Calculated properties

With r2SCAN, we obtain for Fe11Si [Cmmm] a formation energy per atom of -0.09 eV atom⁻¹.